## LiZn(CO3)(OH) in Pmn2_1, V_{H}
r2SCAN with HSE06 band edges results
remark: further charges may be stable
unpaired electron number in the q = +1 state: 0.00
unpaired electron number in the q = 0 state: 1
unpaired electron number in the q = -1 state: 0.00

## MgZn2(AsO4)2 in P21/c, N on O's site, site 4e at 0.21 0.57 0.14
r2SCAN with HSE06 band edges results
remark: further charges may be stable
unpaired electron number in the q = 0 state: 1
unpaired electron number in the q = -1 state: 0.00

## SrLaAgSe2S in Cmcm, N on S's site
r2SCAN+rVV10 with HSE06 band edges results
remark: further charges may be stable
unpaired electron number in the q = 0 state: 1
unpaired electron number in the q = -1 state: 0.00

## Ba3Al3As5 in R-3c, As vacancy, site 18e at 0.63 0 0.25
r2SCAN+rVV10 with HSE06 band edges results
remark: further charges may be stable
unpaired electron number in the q = +3 state: 0.00
unpaired electron number in the q = +2 state: 1
unpaired electron number in the q = +1 state: 0.00
unpaired electron number in the q = 0 state: 1
unpaired electron number in the q = -1 state: 0.00

## NaPO3 in P-1, Li_{i}
r2SCAN with HSE06 band edges results
remark: further charges may be stable
unpaired electron number in the q = +1 state: 0.00
unpaired electron number in the q = 0 state: 1

## CuMg2GaS4 in I-42m, Mg_{Ga}
r2SCAN with HSE06 band edges results
remark: further charges may be stable
unpaired electron number in the q = 0 state: 1
unpaired electron number in the q = -1 state: 0.00

## BiTaO4 in Pnna, V_{Bi}
r2SCAN with HSE06 band edges results
unpaired electron number in the q = +3 state: 0.00
unpaired electron number in the q = +2 state: 1
unpaired electron number in the q = +1 state: 2
unpaired electron number in the q = -3 state: 0.00

## FeSbSe in P2_1/c, F_{Se}
r2SCAN with HSE06 band edges results
unpaired electron number in the q = +1 state: 0.00
unpaired electron number in the q = 0 state: 1
unpaired electron number in the q = -1 state: 2

## GaSe in C2/m, As_{Se}, Wyckoff site 4i, x = 0.34, y = 0, z = 0.32
r2SCAN+rVV10 with HSE06 band edges results
unpaired electron number in the q = 0 state: 1
unpaired electron number in the q = -1 state: 0.00

## ZnInGaO4 in R3m, Na_{Zn}
r2SCAN with HSE06 band edges results
remark: further charges may be stable
unpaired electron number in the q = 0 state: 1
unpaired electron number in the q = -1 state: 0.00

## MgCd7O8 in P3m1, Li_{Cd}, Wyck. 1b, frac. coords. 1/3 2/3 0.49
r2SCAN with HSE06 band edges results
unpaired electron number in the q = +1 state: 0.00
unpaired electron number in the q = 0 state: 1
unpaired electron number in the q = -1 state: 0.00

## Mg2HgS3 in Fdd2, V_{Hg}
r2SCAN with HSE06 band edges results
remark: further charges may be stable
unpaired electron number in the q = +4 state: 0.00
unpaired electron number in the q = +2 state: 0.00
unpaired electron number in the q = -1 state: 1
unpaired electron number in the q = -2 state: 0.00

## AgAsTeO6 in P-31c, N_{O}
r2SCAN with HSE06 band edges results
unpaired electron number in the q = 0 state: 1
unpaired electron number in the q = -1 state: 0.00

## polar orthorhombic ZrO2, La_{Zr}
r2SCAN with HSE06 band edges results
unpaired electron number in the q = +1 state: 0.00
unpaired electron number in the q = 0 state: 1
unpaired electron number in the q = -1 state: 0.00

## GeSi2O6 in C2/c, Al_{Si}
r2SCAN with HSE06 band edges results
remark: further charges may be stable
unpaired electron number in the q = 0 state: 1
unpaired electron number in the q = -1 state: 0.00

## SrAl4O7 in C2/c, La_{Sr}
r2SCAN with HSE06 band edges results
remark: further charges may be stable
unpaired electron number in the q = +1 state: 0.00
unpaired electron number in the q = 0 state: 1

## Na4Pt3TiO8 in C2/m, V_{Pt}, 4e site (0.25, 0.25, 0)
r2SCAN with HSE06 band edges results
remark: further charges may be stable
unpaired electron number in the q = -1 state: 1
unpaired electron number in the q = -2 state: 0.00

## Ba2Ge in Pnma, Ga_{Ge}
r2SCAN with HSE06 band edges results
unpaired electron number in the q = 0 state: 1
unpaired electron number in the q = -1 state: 0.00

## tetragonal YOF in P4/nmm, Mg on Y's site
r2SCAN with HSE06 band edges results
remark: further charges may be stable
unpaired electron number in the q = 0 state: 1
unpaired electron number in the q = -1 state: 0.00

## Na2MgSi5O12 in P2/c, V_{O}, 4g site at (0.32, 0.02, 0.62)
r2SCAN with HSE06 band edges results
unpaired electron number in the q = +2 state: 0.00
unpaired electron number in the q = 0 state: 0.00
unpaired electron number in the q = -1 state: 1
unpaired electron number in the q = -2 state: 0.00

## Sr2Si2Se5 in P2_1/c, Cl_{Se}, 4e site (0.33, 0.51, 0.29)
r2SCAN+rVV10 with HSE06 band edges results
unpaired electron number in the q = +1 state: 0.00
unpaired electron number in the q = 0 state: 1
unpaired electron number in the q = -1 state: 0.00

## double perovskite Sr2InNbO6 in P2_1/c, Ti_{Nb}
r2SCAN with HSE06 band edges results
remark: further charges may be stable
unpaired electron number in the q = +1 state: 0.00
unpaired electron number in the q = 0 state: 1
unpaired electron number in the q = -1 state: 0.00

## CaAs2O6 in P-31m, La_{Ca}
r2SCAN with HSE06 band edges results
unpaired electron number in the q = +1 state: 0.00
unpaired electron number in the q = 0 state: 1
unpaired electron number in the q = -1 state: 0.00

## Sr3AlSb3 in Cmce, Co on Al's site
r2SCAN+rVV10 with HSE06 band edges results
unpaired electron number in the q = +1 state: 3
unpaired electron number in the q = 0 state: 4
unpaired electron number in the q = -1 state: 3